Calculated properties

Q: What does DFT-PBE give for wurtzite aluminum nitride in P63mc?
A: The ρ is 3.201 g cm⁻³, the nearest-neighbor distance averaged over all atoms is 1.902 Å, the unit-cell edge length a is 3.129 Å, the c is 5.016 Å and the mean interatomic distance between aluminum and its 4 nearest neighbouring atoms is 1.905 Å.
In the lab, AlN (P63mc) shows a density of 3.2 g/cm³ (wurtzite, technical-grade ceramic, approximate guide value) and a = 3.11, c = 4.975 Å (hcp).

Q: What does DFT-PBEsol give for europium indium germanide (EuIn2Ge2) in P4mm?
A: The ρ is 6.239 g cm⁻³, the nearest-neighbor distance averaged over all atoms is 2.838 Å, the unit-cell edge length a is 4.422 Å, the c is 7.169 Å and the mean interatomic distance between germanium and its 5 nearest neighbouring atoms is 2.897 Å.